DFT results

compound	system	theory	remark	result
hydroxylated monoclinic HfO2 (-111) facet with 2.3 terminal OH and 2.3 μ-OH groups per nm²	surface Hf atom (bonded to 7 O; 1.8 Å below the adsorbate-free surface's top heavy atom) beside reacted HBr (split into Br (on Hf) and H (on O)), surface coverage 0.76 nm⁻²	PBEsol ΔSCF on r2SCAN+rVV10 geometries	its lab check passed, but had no case like this; other products may be lower; less sure for a transition metal in a compound	binding energy offset of the hafnium 4f7/2 photoemission peak from the substrate's own peak 0.14 eV
amorphous SiO2 with 4.1 Si-CH3 per nm²	Hf atom (bonded to 4 Cl, and to 2 O of the surface) of intact adsorbed HfCl4, coverage 0.69 per nm²	HSE06 ΔSCF on r2SCAN+rVV10 geometries	not checked against measurements; one small patch, and a learned potential made the glass; at best metastable, as a reacted form is lower; less sure for a transition metal in a compound	XPS chemical shift of Hf 4f7/2 vs. Hf bonded to 4 Cl in HfCl4(g) -2.05 eV
β-Si3N4(0001) surface with 6.0 NH2 and 6.0 NH groups per nm²	Hf atom (in H6HfN3; bonded to 3 N, and to 3 N of the surface) of the adsorbed product of the step N-HfCl(NH2)2* + NH3 → N-Hf(NH2)3* + HCl (earlier: HfCl4 binds at N-H and loses Cl as HCl, then NH3 replaces the grafted group's Cl with NH2, releasing HCl (twice)), surface coverage 0.67 nm⁻²	r2SCAN ΔSCF on r2SCAN+rVV10 geometries	not checked against measurements; the product may have lower forms; less sure for a transition metal in a compound	XPS chemical shift of Hf 4f7/2 vs. Hf bonded to 4 Cl in HfCl4(g) -5.06 eV; initial-state term of ΔEB(Hf 4f7/2) relative to Hf attached to 4 Cl in HfCl4 gas -3.99 eV; Hf 4f7/2 final-state shift (screening part only) vs. Hf bonded to 4 Cl in HfCl4(g) -1.07 eV